Computed values

- a Si dangling bond (backed by three Si) near the interface of SiO2 on Si0.75Ge0.25(001) strained to Si, 0.8 Å into the Si0.75Ge0.25 from interface 2, total charge 0, reaction: Si• + HF → Si-F + H: LC-ωPBE (remark: one path at one site in one model; the released atom ends up bonded, not free; not checked against measurements) formation energy of the initial state from the neutral dangling bond and gas-phase HF 0.05 eV, ΔETS vs. DB⁰ + HF(g) 1.34 eV, reaction energy from isolated reactants to isolated products 0.28 eV
- threefold-coordinated C atom on a top-layer Si site (three C neighbors, one dangling bond) near the polar 4H-SiC/SiO2 interface in model 4, 0.9 Å into the 4H-SiC from interface 1, the Si face, (0001), of 4H-SiC against SiO2, total charge 0, reaction: C• + HF → C-F + H: HISS (remark: one path at one site in one model; not checked against measurements) formation energy of the initial state from the neutral dangling bond and gas-phase HF -0.08 eV, ΔETS vs. DB⁰ + HF(g) 2.81 eV, EFS relative to neutral DB + HF(g) 1.64 eV, reaction energy from isolated reactants to isolated products 1.51 eV
- a Si dangling bond (backed by two Si and one O) near the interface of SiO2 on Si(001), 1.2 Å into the Si from interface 1, total charge 0, reaction: Si• + HF → Si-F + H: DFT-r2SCAN (remark: one path at one site in one model; the released atom ends up bonded, not free; not checked against measurements) formation energy of the initial state from the neutral dangling bond and gas-phase HF -0.34 eV, EFS relative to neutral DB + HF(g) -1.42 eV, reaction energy from isolated reactants to isolated products -0.32 eV